Calculated properties

Fe2Al3 (C2/m), (301) surface | r2SCAN | E_surf: 1.60 J/m^2
MgSnO3 (R3c), (01-12) surface | r2SCAN (remark: may be polar) | E_surf: 1.87 J/m^2